DFT results

B3LYP-D4/C-PCM predicts that the second transition state in the aqueous cleavage of the Ge-H bond of GeH3-H by NH2O⁻ (3 further explicit waters, etchant at 1 mol/L, direct path with no adduct; at this point: H transfer) has a Ge-H bond distance (bond to the leaving group) of 5.747 Å and an imaginary frequency magnitude of 1290 1/cm. optB88-vdW//rev-vdW-DF2 predicts that C2H4/Rh(100) (remark: the same calculation in rev-vdW-DF2 missed its lab check on binding energies) has a harmonic Gibbs free energy of adsorption at 10 Pa and 200 °C of -0.23 eV, a harmonic Gibbs free energy of adsorption at 10 Pa and 300 °C of 0.00 eV and a harmonic Gibbs free energy of adsorption at 10 Pa and 400 °C of 0.24 eV. HSE06 gives Be_B-H_i in cubic BAs (ground-state structure at each charge state q) (remark: the pair may not be bound; not checked against measurements) a trap level Et − Ev (0/2-) of 1.51 eV, a pressure derivative of the (0/-2) level position above the valence-band maximum of 8 meV/GPa and a ∂(E_CBM − ε(0/-2))/∂P of -14 meV/GPa. LAK on r2SCAN geometries gives an O atom (bonded to 1 In and 2 Ga at 1.82 to 2.14 Å) in a-In–Ga–Zn–O with cation ratio In:Ga:Zn = 1:2:1 (undefected host, quenched structure no. 8) (remark: such values missed their lab check; a learned potential made the glass) a nuclear quadrupole coupling constant C_Q of ¹⁷O of 4.23 MHz. transition-state theory with Eckart tunneling on PW6B95-D3(BJ)//ωB97X-D3(BJ) predicts that the gas-phase protolysis MnCp2 + CH3CH2OH → Mn(CH3CH2O)Cp + CpH (remark: the same calculation in ωB97M-V missed its lab check on rates; a ground state's spin is unsure) has a log₁₀[k∞(100 °C)/(cm³ molec⁻¹ s⁻¹)] of -19.7, a log₁₀[k∞(200 °C)/(cm³ molec⁻¹ s⁻¹)] of -18.6, a log₁₀[k∞(300 °C)/(cm³ molec⁻¹ s⁻¹)] of -17.9 and a log₁₀[k∞(400 °C)/(cm³ molec⁻¹ s⁻¹)] of -17.4. optB88-vdW//rev-vdW-DF2 gives SiH3SiHSiH3 adsorbed on Ru/Si-terminated CsCl-type RuSi(110) precovered with 6.2 CO per nm² (0.97 nm² of surface per periodic cell) (remark: the same calculation in rev-vdW-DF2 missed its lab check on clean surfaces; an adsorbed state may be short-lived; a bond is so stretched that an adsorbate may be little more than its pieces) a shift in adsorption energy vs. the clean surface (positive if weaker) of 1.73 eV. PBEsol on HSE06 geometries predicts that Cl_O-La_Zr in m-ZrO2 (charge +1, spin 1/2, on the O site with 3 Zr at a mean 2.09 Å, about C1 symmetry, nucleus: Zr with 7 O at 2.06 to 2.26 Å, 2.26 Å from the atom with the most spin) (remark: this charge is never the stable one) has a ⁹¹Zr quadrupole coupling constant CQ of -31.8 MHz and a spin-up minus spin-down electron count in the atom's Voronoi cell of -0.005 electrons. PBEsol predicts that the band of the Si-O stretch of OH bonded to Si (mixed with the motion of the slab's own bonds; 2 modes per cell) at the reacting site before the step O-HfI3* + H2S → O-HfI2(SH)* + HI (earlier: HfI4 binds at O-H and loses I as HI) on hydroxylated α-cristobalite SiO2(101) (single silanols, 4.9 OH/nm²) (cell covering 1.6 square nanometres) has an avg. bond length (stretching bonds) of 1.625 Å. r2SCAN+rVV10//rev-vdW-DF2 gives Mo(N(CH3)2)4* dissociation to Mo(CH3NCH2)(N(CH3)2)3* + H* on the Mo(110) slab with a pre-existing Zn adlayer of 14.3 atoms per nm² (1.75 nm² of surface per periodic cell) (remark: the same calculation in rev-vdW-DF2 missed its lab check on clean surfaces' barriers; the barrier may be too high, as the path starts above the reactants' lowest state) a barrier height from the adsorbed reactant to the transition state of 1.05 eV and a transition-state energy relative to the gas-phase reactant of -0.07 eV. r2SCAN predicts that a Zn atom (neighbours O at 1.84, 1.89 and 1.98 Å; nearest metal In at 3.09 Å; 2.76 Å from the defect) at an O vacancy (charge +2; the missing O was bonded to 2 In and 1 Zn; nearest metals In at 2.3 Å, Zn at 2.6 Å, Zn at 2.8 Å, In at 2.9 Å and Zn at 3.2 Å) in a-In–Ga–Zn–O with cation ratio In:Ga:Zn = 2:1:2 (remark: such values missed their lab check; a learned potential made the glass) has a nuclear quadrupole coupling constant C_Q of ⁶⁷Zn of 48.2 MHz and an electric field gradient asymmetry parameter of 0.65. optB88-vdW//rev-vdW-DF2 predicts that the elementary step Ir(CH2CHCH)(CO)3* + * → Ir(CO)3* + CH2CHCH* on Ir(100) (remark: the same calculation in rev-vdW-DF2 missed its lab check) has a barrier height from the adsorbed reactant to the transition state of 0.13 eV. LDA on r2SCAN+rVV10 geometries gives a shorted capacitor of polar (Pca21) Hf0.5Zr0.5O2 (001) between Ti-ended TiN(111) electrodes (8 cation planes thick, ordered alloy, rock-salt TiN strained to fit the film, abrupt single-domain model, polarization counted from cubic fluorite, with W in place of the metal of the electrode's first plane at its top interface, polarized away from the top interface) (remark: not checked against measurements; the film became distorted at an interface) an out-of-plane internal field E_int in the film (positive if parallel to the polarization) of -4.4 MV/cm. r2SCAN with half a core hole predicts that an O atom (neighbours Ga at 1.80 Å (which has 4 O), Ga at 1.91 Å (6 O), Ga at 1.94 Å (6 O)) in amorphous In-Ga mixed oxide with a molar In-to-Ga ratio of 1:5 (no defects, quench #2, broadening = 1 eV, energy calibrated to expt. ZnO peak) (remark: such values missed their lab check; a learned potential made the glass) has a rising-edge energy at 0.25 Mb in the O K-edge absorption spectrum of 533.09 eV, an absorption-weighted mean photon energy ⟨E⟩ at the O K edge from 528 to 548 eV of 539.65 eV, an E_peak (O K-edge XAS, peak 1 of 2) of 534.9 eV and an energy of the 2nd of 2 peaks in the O K-edge XANES of 540.5 eV. r2SCAN with semicore states predicts that an O atom (bonded to 3 Ga at 1.84 to 1.94 Å) in amorphous Ga-Zn mixed oxide with a molar Ga-to-Zn ratio of 2:1 (undefected host, quenched structure no. 4) (remark: such values missed their lab check; a learned potential made the glass) has a nuclear quadrupole coupling constant C_Q of ¹⁷O of 4.22 MHz. LC-ωPBE-D3(BJ)/SMD//B3LYP-D4 gives Ge-Si bond breaking by F⁻(aq) in SiGe modeled as a GeH2(SiH3)-SiH3 cluster (direct path (no adduct), 1 extra explicit water, 1 M etchant) (remark: this method missed its lab check; with so few waters the barrier may be far off; ωB97M-V's barriers for Ge and SiGe are far above those from measured etch rates) a ΔG‡ at 25 °C (maximum rise in G from the reactants or any prior minimum) of 149.9 kJ/mol and a log10 of the Eyring rate constant per bond (s⁻¹) at 25 °C and 1 M etchant of -13.5. RPBE ΔSCF on r2SCAN+rVV10 geometries predicts that a surface Ti atom (bonded to 5 N, and to N of the adsorbate; level with the adsorbate-free surface's top heavy atom; one of 2 alike) beside the adsorbed product of the step SiH(NMe2)3 → SiH(NMe2)2* + NMe2* on clean TiN(100) slab (surface coverage 0.86 nm⁻²) (remark: its lab check passed, but had no case like this; the program warned about the relaxation's electronic state; the product may have lower forms) has a Ti 2p3/2 binding energy shift relative to the substrate peak of 0.20 eV. HISS predicts that a Si_B center in cubic BN in F-43m (overall spin moment 1 μB when the defect charge is 0, 0 μB when it is -1) (remark: one charge is never the lowest (negative U)) has a configuration coordinate displacement ΔQ for the 0/-1 transition of 2.47 amu^½ Å and a peak atomic displacement for the 0/-1 charge-state pair of 0.48 Å. HSE06 on r2SCAN geometries predicts that an In atom (bonded to 6 O; 2.93 Å from the defect) at interstitial H (charge +1; as a hydroxyl; nearest metals In at 2.4 Å, In at 2.6 Å, In at 2.6 Å, In at 2.8 Å and In at 2.9 Å) in amorphous In-Ga mixed oxide with a molar In-to-Ga ratio of 3:1 (remark: such values missed their lab check, which had only other elements; a learned potential made the glass) has a ¹¹⁵In nuclear quadrupole coupling constant (C_Q) of -139 MHz. r2SCAN+rVV10 gives the band of the antisymmetric N-H stretch of hydrogen-bonded NH2 bonded to Ga (one mode per cell) at the reacting site after the step N-H* + SiMe3(NMe2) → N-SiMe3* + HNMe2 on GaN(10-10) passivated with one NH2 group on every outermost Ga and one H atom on every outermost N (cell covering 1.0 square nanometres) (remark: the product may have lower forms) an avg. bond length (stretching bonds) of 1.014 Å, a Cartesian IFC between the bonded atoms in the bond direction of 41.1 eV/Å² and a HB length (H...C) of 2.53 Å. r2SCAN on r2SCAN+rVV10 geometries gives a surface O atom (bonded to 2 H and Zn; donating 2 H bonds to O; 0.6 Å above the adsorbate-free surface's top heavy atom) beside reacted SiH4 (split into SiH3 (on O) and H (on Zn)) on hydroxylated wurtzite ZnO(0001) with a bridging OH density of 5.6 × 10¹⁴ cm⁻² (surface coverage 0.92 nm⁻²) (remark: the slab has an unscreened polarization field; other products may be lower) a Q_Bader of O (ground state) of -1.35 e and a Bader charge on O in the core-hole state, including the charge of the hole of -0.90 e. PBEsol ΔSCF on r2SCAN+rVV10 geometries predicts that a surface O atom (bonded to H and 2 La, and to Zr of the adsorbate; level with the adsorbate-free surface's top heavy atom; one of 2 alike) beside the adsorbed product of the step O-Zr(C5H5)(NMe2)2* + H2O → O-Zr(C5H5)(NMe2)(OH)* + HNMe2 (earlier: ZrCp(NMe2)3 binds at O-H and loses NMe2 as HNMe2) on (0001)-oriented hexagonal La2O3 with a hydroxylated surface carrying 10.0 OH sites per nm² (surface coverage 0.83 nm⁻²) (remark: its lab check passed, but had no case like this; one of several forms of this termination; the surface is metastable, as it has a lower form; the substrate's O line converged slowly; the product may have lower forms; a little less sure, as it converged slowly) has an O 1s binding energy shift relative to the substrate peak of 2.12 eV. BEEF-vdW on rescaled rev-vdW-DF2 geometries predicts that outward diffusion of B at the Al-terminated γ-TiAl(110) surface (indices of the four-atom cell, 1.5 B atoms/nm², from its most stable site 2.15 to 5 Å deep to that up to 2.15 Å deep) (remark: not checked against measurements; a whole plane shifted sideways, so it may depend on the slab's size) has an Ea (overall, without ZPE) of 1.98 eV. r2SCAN+rVV10 predicts that K:Hf0.5Zr0.5O2 in the antipolar Pbca phase, 6.25 cation% K, with compensating V_O on 4.69% of O sites (fully relaxed, single Hf15Zr15K2O61 SQS) (remark: not checked against measurements) has a calculated bandgap energy (counting any defect levels) of 4.05 eV. r2SCAN predicts that a near-interface oxygen vacancy in the Al2O3/As-terminated GaAs(001) stack (located 2.2 Å into the amorphous Al2O3 film from interface 1, the upper As-terminated (001) GaAs surface, bonded to 4 Al atoms) (remark: one site in one model; a nearby site is lower; a lower state of another sort isn't counted; includes a wider rearrangement of the stack; not converged with the cell's size; a lower structure may be missing; the same calculation in HSE06 missed its lab check) has an effective U for charge state +1 of 0.04 eV. TASK on r2SCAN+rVV10 geometries predicts that a shorted FeCAP made of (111)-oriented Pca21 ZrO2 and Ru(0001) electrodes (6 cation planes thick, hcp Ru strained to fit the film, abrupt single-domain model, polarization counted from cubic fluorite, with 1/2 O removed and 1/2 N added for each outermost cation at its top interface, at the top electrode) (remark: the same calculation in r2SCAN+rVV10 missed its lab check; includes any change in the interface's bonding) has a ΔφBn on switching P from pointing toward the electrode to pointing away from it of 0.11 eV. r2SCAN on r2SCAN+rVV10 geometries gives a surface Pt atom (bonded to 9 Pt, and to C of the adsorbate; 0.1 Å above the adsorbate-free surface's top heavy atom; one of 3 alike) beside the adsorbed product of the step Pt(MeCp)Me3 → C9H15Pt* + H* (Pt(MeCp)Me3 dissociates at a C-H bond of the ring's methyl) on bare Pt(111) slab (surface coverage 0.94 nm⁻²) (remark: the program warned about the relaxation's electronic state; the product may have lower forms) a Q_Bader of Pt (ground state) of 0.01 e, a Bader charge on Pt in the core-hole state, including the charge of the hole of 0.06 e and a spread of the Pt 4f7/2 initial-state shifts across like atoms (highest minus lowest) of 0.18 eV. ωB97M-V/C-PCM//B3LYP-D4 gives the aqueous cleavage of the Si-C bond of Si(OH)3-CH3 (a cluster model of a low-k organosilicate) by acid hydrolysis with H3O⁺ (1 further explicit water, etchant at 1 mol/L, dissociative path) (remark: this method missed its lab check; with so few waters the separated reactants lie too high, so the etchant seems too reactive) a Gibbs free energy of association of the separated reactants into the reactant complex at 25 °C of 11.6 kJ/mol, a Gibbs energy of the first transition state relative to the separated reactants (Si-C breaks and H transfer, 25 °C) of 151.0 kJ/mol, a Gibbs energy of the first intermediate relative to the separated reactants (with the bond broken and nothing in its place, 25 °C) of 114.1 kJ/mol, a G(INT2) − G(separated reactants) at 25 °C (bond cleaved, no new bond in its place) of 126.3 kJ/mol and a product-complex free energy at 25 °C, referenced to the free reactants of -43.8 kJ/mol. rev-vdW-DF2 gives the band of the scissor of CH2 bonded to C and three Ru (one mode per cell) at the reacting site after the step ZnEt2 → ZnEt* + Et* on bare ruthenium (0001) substrate (cell covering 1.0 square nanometres) (remark: not checked against measurements; the product may have lower forms) an integrated IR absorption intensity per cell, polarised along the surface normal of 0.0 km/mol. PBE0-D3(BJ)/SMD//B3LYP-D4 gives OH⁻ attack on a Ge(SiH3)(OH)2-SiH3 cluster representing SiGe with Ge–Si bond rupture in aqueous medium (2 additional explicit H₂O, etchant at 1 mol L⁻¹, associative reaction path) (remark: this method missed its lab check) a Gibbs free energy of association of the separated reactants into the reactant complex at 25 °C of 2.2 kJ/mol, a ΔG at 25 °C from the separated reactants to the first transition state (Ge–O bond formation with hydrogen transfer) of 16.8 kJ/mol, a Gibbs free energy at 25 °C of adduct intermediate Int1 referenced to the infinitely separated reactants of 19.9 kJ/mol, a ΔG‡(TS2) with respect to the separated reactants for Ge–Si bond scission at 25 °C of 59.7 kJ/mol, a ΔG(separated reactants → Int2) at 25 °C, with the bond cleaved and a new substituent on the central atom of 54.6 kJ/mol and a free energy of the H-transfer transition state TS3 relative to the isolated reactants at 25 °C of 61.4 kJ/mol. HSE06 predicts that Sn on Hf's site next to W on Hf's site in monoclinic HfO2 in P21/c (charge -2, spin 1, about C1 symmetry, nucleus: O with 3 Hf at 2.15 to 2.21 Å and 1 W at 2.16 Å, 2.16 Å from the atom with the most spin) has an oxygen-17 hyperfine interaction tensor eigenvalue closest to zero of -0.66 MHz, a ¹⁷O principal hyperfine coupling constant (middle by magnitude) of 2.89 MHz, a ¹⁷O A-tensor eigenvalue of largest magnitude of -4.89 MHz and a core contribution to the ¹⁷O Fermi contact term of 1.47 MHz. HSE06 predicts that C on O's site next to Mo on In's site in bixbyite In2O3 in Ia-3 (in its lowest form at each charge) (remark: an unsure charge correction; its two charges lie on unlike sites or axes; not checked against measurements) has a pressure derivative of the (+3/+1) level position above the valence-band maximum of -22 meV/GPa and a ∂(E_CBM − ε(+3/+1))/∂P of 59 meV/GPa. rev-vdW-DF2 predicts that the transition state for diffusion of F into the Si/Ti-terminated Ti5Si3(0001) surface (the most weakly bound atom of an adsorbed layer of 4.2 F atoms/nm² (2 per cell), with the others left on the surface, between its most stable site up to 2.15 Å deep and that 2.15 to 4.3 Å deep) has a largest shift in a host atom's position caused by all fluorine atoms in the cell of 0.19 Å and an elastic energy stored in the cell's host lattice by all its fluorine atoms of 0.61 eV.